{"formula": "YNiCu2", "sg": "Cmcm", "xc": "r2SCAN", "Y 4d contribution to N(EF) in states per eV per Y atom": 0.59, "Ni 3d contribution to N(EF) in states per eV per Ni atom": 0.46, "Cu 3d contribution to N(EF) in states per eV per Cu atom": 0.090}
{"formula": "K2Ce2S5", "sg": "Cmce", "xc": "r2SCAN+rVV10", "V/N [Å³ per atom]": 25.0}
{"formula": "Ba2Zn15In2", "sg": "R-3m", "xc": "r2SCAN", "imaginary part of the interband dielectric function at 0.5 eV": 94, "imaginary part of the interband dielectric function at 0.75 eV": 81, "imaginary part of the interband dielectric function at 1 eV": 70, "imaginary part of the interband dielectric function at 1.25 eV": 60, "imaginary part of the interband dielectric function at 1.5 eV": 56, "imaginary part of the interband dielectric function at 2 eV": 38}
{"formula": "RbPbBiO3", "sg": "P21/m", "xc": "r2SCAN", "me* along b [m0]": 0.43, "CB effective mass me* at 9° from the a* direction [m0]": 0.54, "electron effective mass me* at 9° from c [m0]": 1.9}